O atoms dispersed at random in the lattice interstices of ruthenium aluminide (Pm-3m, no. 221) (N_defects/N_sites = 11.8/100) was studied in DFT (PBEsol), where its density ρ equals 7.70 g/cm^3 and its volumetric strain with respect to the ideal crystal with an equal number of sites (error bar of at least 0.5 percentage points) equals 7.8 %.
Within r2SCAN+rVV10, P42/nmc-phase Hf0.5Zr0.5O2 whose cation sites are 6.25% Ca and whose O sites are 3.12% vacant, the vacancies compensating the dopant (in-plane cell vectors of the polar phase's (001) plane scaled by 0% biaxial strain, own orientation of lowest energy, one special quasi-random Hf15Zr15Ca2O62 cell) (remark: the tetragonal cell is distorted, and is tetragonal only on average) is found to have a density ρ of 7.870 g/cm^3 and an ω_eff of the polar phonons of 244 cm^-1.
Within r2SCAN+rVV10, Lu-doped polar orthorhombic Hf0.5Zr0.5O2 (Pca2₁) with Lu on 18.8% of cation sites and charge-compensating vacancies on 4.69% of O sites (relaxed lattice parameters and positions (zero stress), one Hf13Zr13Lu6O61 SQS, no configurational averaging) (remark: the polar phase is strongly distorted) is found to have a density ρ of 8.434 g/cm^3 and an ω_eff of the polar phonons of 282 cm^-1.
Within DFT (PBEsol), randomly placed H atoms on N sites in Mo2N (I41/amd) (6.2 per 100 lattice sites, or 19% of the N sites) (remark: the perfect host distorts too; even the perfect host changes shape in PBEsol, so it may not keep this structure) is found to have a density ρ of 9.69 g/cm^3 and a volumetric strain with respect to the ideal crystal with an equal number of sites (error bar of at least 0.5 percentage points) of -2.3 %.
Within r2SCAN+rVV10, monoclinic (P21/c) HfO2 (clamped to the polar phase's (001) plane at +1% biaxial strain, in its own lowest orientation) is found to have a density ρ of 10.159 g/cm^3 and an ω_eff of the polar phonons of 337 cm^-1.
Within r2SCAN+rVV10, O-deficient monoclinic HfO2 (P21/c) with 3.12% of O sites vacant and uncompensated (in its most stable orientation for a coherent match to the (001) plane of the polar polymorph under 0% biaxial strain, Hf32O62 supercell) is found to have a density ρ of 10.259 g/cm^3 and an ω_eff of the polar phonons of 351 cm^-1.
monoclinic (P21/c) Hf0.5Zr0.5O2 with Sc on 6.25% of the cation sites and compensating vacancies on 1.56% of the O sites (clamped to the polar phase's (001) plane at +2% biaxial strain, in its own lowest orientation, one quasi-random Hf15Zr15Sc2O63 cell) was studied in r2SCAN+rVV10, where its density ρ equals 7.672 g/cm^3 and its ω_eff of the polar phonons equals 348 cm^-1.
monoclinic (P21/c) ZrO2 with Gd on 6.25% of the cation sites and compensating vacancies on 1.56% of the O sites (clamped to the polar phase's (111) plane at +2% biaxial strain, in its own lowest orientation, one quasi-random Zr30Gd2O63 cell) was studied in r2SCAN+rVV10, where its density ρ equals 6.113 g/cm^3 and its ω_eff of the polar phonons equals 334 cm^-1.
ZrO2, tetragonal, S.G. P42/nmc, cation sites 6.25% In and 6.25% Nb (relaxed lattice parameters and positions (zero stress), one Zr28In2Nb2O64 SQS, no configurational averaging) was studied in r2SCAN+rVV10, where its density ρ equals 6.148 g/cm^3 and its ω_eff of the polar phonons equals 185 cm^-1.
Ce-doped m-ZrO2 (P21/c), 6.25 cat% Ce (in-plane cell vectors of the polar phase's (111) plane scaled by +3% biaxial strain, own orientation of lowest energy, one special quasi-random Zr30Ce2O64 cell) was studied in r2SCAN+rVV10, where its density ρ equals 6.013 g/cm^3 and its ω_eff of the polar phonons equals 326 cm^-1.
Within r2SCAN+rVV10, polar Pca2₁ HfO2 with cation-site fractions of 6.25% La and 6.25% Nb ((001) growth plane, 0% biaxial strain, disorder represented by a single quasi-random Hf28La2Nb2O64 supercell) is found to have a density ρ of 9.963 g/cm^3 and an ω_eff of the polar phonons of 293 cm^-1.
Al randomly substituted for Rh in rhodium aluminide (Pm-3m, no. 221) (concentration 12% on the rhodium sublattice, 6.1 per 100 sites overall) was studied in DFT (PBEsol), where its density ρ equals 7.46 g/cm^3 and its volumetric strain with respect to the ideal crystal with an equal number of sites (error bar of at least 0.5 percentage points) equals 2.3 %.
Within r2SCAN+rVV10, Ti-doped m-ZrO2 (P21/c), 12.5 cat% Ti (in-plane cell vectors of the polar phase's (001) plane scaled by +2% biaxial strain, own orientation of lowest energy, one special quasi-random Zr28Ti4O64 cell) is found to have a density ρ of 5.654 g/cm^3 and an ω_eff of the polar phonons of 336 cm^-1.
wurtzite ZnO co-doped with Li (25% of cation sites) and Sc (25% of cation sites) (relaxed lattice parameters and positions (zero stress), one Zn24Li12Sc12O48 SQS, no configurational averaging) was studied in r2SCAN+rVV10, where its density ρ equals 4.416 g/cm^3, its effective polar phonon wavenumber perpendicular to c equals 414 cm^-1 and its effective frequency of polar phonons polarized along c equals 263 cm^-1.
Within r2SCAN+rVV10, Gd-doped polar orthorhombic Hf0.5Zr0.5O2 (Pca2₁) with Gd on 6.25% of cation sites and charge-compensating vacancies on 1.56% of O sites ((111) growth plane, +3% biaxial strain, disorder represented by a single quasi-random Hf15Zr15Gd2O63 supercell) is found to have a density ρ of 7.949 g/cm^3 and an ω_eff of the polar phonons of 252 cm^-1.
Within DFT (PBEsol), Ti randomly substituted for Al in titanium trialuminide (I4/mmm, no. 139) (3.1 point defects per 100 sites of the D0₂₂ lattice, corresponding to 4% of the aluminum sites) is found to have a density ρ of 3.49 g/cm^3 and a volumetric strain with respect to the ideal crystal with an equal number of sites (error bar of at least 0.5 percentage points) of 0.5 %.